Calculated properties

W<sub>2</sub>MoN<sub>3</sub> [P-6m2] by SevenNet-l3i5 (machine-learned potential) -> shear modulus (Hill average) 98.71 GPa, Young's modulus (Hill average) 272.4 GPa, elastic constant C11 521.1 GPa, elastic constant C12 300.4 GPa, elastic constant C13 282.7 GPa, elastic constant C33 625.5 GPa
Ni<sub>4</sub>AuCuSn<sub>2</sub> [R-3m] by BLYP -> formation energy 0.06 eV/atom
GaVO4 [Cmmm] by PET-MAD-S 1.6 (machine-learned potential) (remark: without LO-TO splitting) -> highest zone-center phonon frequency 808 cm-1
Ru<sub>2</sub>Si [P6<sub>3</sub>/mmc], under 6 GPa pressure by r²SCAN -> lattice constant a 4.129 Å, lattice constant c 5.242 Å, density 9.881 g/cm³, mean distance to the nearest neighbour 2.463 Å, mean distance from the Ru site to its first shell of neighbours 2.649 Å; vs measured: Ru2Si (orthorhombic, Pnma) at ambient pressure: density = 9.75 g/cm³
Na3TaS4 [P-43m] by GGA-PBEsol -> lattice constant a 6.868 Å, density 1.938 g/cm³, mean distance to the nearest neighbour 2.480 Å
Co<sub>3</sub>GeSnS<sub>2</sub> [R-3m], FM by r²SCAN -> net magnetic moment 0.14 μB/atom
demicheleite-(I) (BiSI), +3% [010] uniaxial strain, lateral dimensions fixed by PET-OMAD-S+D3(BJ) (machine-learned potential) -> energy relative to the unstrained cell 4.638 meV/atom, uniaxial stress, positive in tension 1.751 GPa
CdHg2Te3 [Imm2], +2.4% biaxial strain in the (001) plane by GGA-PBEsol -> longest distance from Cd to its first shell of neighbours 2.829 Å, strain normal to the (001) plane -3.383 %
NiCuAl2 [R3m] by PET-OMat-S (machine-learned potential) -> shear modulus (Hill average) 44.74 GPa, Young's modulus (Hill average) 119.2 GPa, elastic constant C11 163.2 GPa, elastic constant C12 96.06 GPa, elastic constant C13 77.17 GPa, elastic constant C33 250.0 GPa
Co<sub>3</sub>Ag [I4/mmm], non-spin-polarized by LAK -> theoretical band gap 0.00 eV
ordered Hf<sub>0.5</sub>Zr<sub>0.5</sub>O<sub>2</sub> [Pc], -1% (001) biaxial strain by PET-OMat-S (machine-learned potential) -> energy relative to the unstrained cell 2.998 meV/atom, mean in-plane stress, positive in tension -4.208 GPa
ordered Sc<sub>0.125</sub>In<sub>0.875</sub>N [C2/m], -1% uniaxial strain parallel to [001] by GGA-PBE -> volume 12.8 Å³/atom